DFT results

r2SCAN+rVV10 run on RbGa2Ge in I4/mmm finished: volume = 32.4 Å3/atom